Calculated properties

At the r2SCAN meta-GGA level, monoclinic KAsSe2 (Cc) shows a formation energy of -0.73 eV per atom.
According to r2SCAN meta-GGA, LaRuGe3 (I4mm) has a formation energy of -0.66 eV per atom.